First-principles data

reduced-density amorphous InGaZnO$_4$ (ρ = 5.53 g cm⁻³), Zn atom (neighbours O at 2.00, 2.05, 2.12, 2.19 and 2.33 Å; H at 1.67 Å; nearest metal Ga at 2.82 Å; 1.67 Å from the defect) at interstitial H (charge -1; as H on metal; nearest metals Zn at 1.7 Å, Ga at 1.8 Å, Zn at 2.2 Å, Ga at 2.9 Å and Ga at 3.1 Å) by LAK ΔSCF on r2SCAN geometries (remark: not checked against measurements; a learned potential made the glass; usually not the lowest form at this charge; without the cell's charged background, about 0.2 eV higher per unit of positive charge) -> Zn 2p binding energy relative to the average for zinc in the defect-free film -0.51 eV